{"compound": "PtHg", "system": "(110) thin film, roughly 8 Å in thickness, outermost Hg sites occupied by Cd", "method": "PBEsol", "N(E) within ~0.2 eV of E_F [states/eV per atom]": 0.358}
{"compound": "VCu2", "system": "(101) thin film, ~10 Å thick ({331} of the parent cubic lattice), outermost Cu replaced by Ni", "method": "r2SCAN", "N(E) within ~0.2 eV of E_F [states/eV per atom]": 1.059}
{"compound": "VSn2", "space_group": "I4/mcm", "method": "BEEF-vdW", "N(E) within ~0.2 eV of E_F [states/eV per atom]": 0.777}
{"compound": "Ni2AgSi (110)", "space_group": "P4/mmm", "system": "7.7 Å thick film", "method": "PBEsol", "N(E) within ~0.2 eV of E_F [states/eV per atom]": 0.498}
{"compound": "HoRu2Si2", "space_group": "I4/mmm", "experiment": "ordered moment = 9.25 μB (for Ho)", "method": "HSE06", "N(E) within ~0.2 eV of E_F [states/eV per atom]": 0.367, "degree of spin polarisation around E_F [%]": -4.61, "largest single-site spin moment (m_max) [μ_B]": 4.052}
{"compound": "Sc2HfZn6 (10-10)", "space_group": "P6/mmm", "system": "6.4 Å thick film", "method": "PBEsol", "N(E) within ~0.2 eV of E_F [states/eV per atom]": 1.061}
{"compound": "NbSi (001)", "space_group": "P213", "system": "5.0 Å thick film", "method": "PBEsol", "N(E) within ~0.2 eV of E_F [states/eV per atom]": 0.729}
{"compound": "NiPt", "system": "(001) thin film, roughly 8 Å in thickness, outermost Ni sites occupied by Co", "method": "r2SCAN", "N(E) within ~0.2 eV of E_F [states/eV per atom]": 1.012, "degree of spin polarisation around E_F [%]": -69.45, "largest single-site spin moment (m_max) [μ_B]": 2.251}